Crystal, Space group, Case, Theory, Nearest-neighbor distance averaged over all atoms [angstrom], Height difference between the highest and lowest nuclei in the film [angstrom], Shortest interatomic distance [angstrom]
La2Rh2Zn, C2/c, "(001) surface, 3.8 Å film", r²SCAN, 2.439, 2.770, 2.421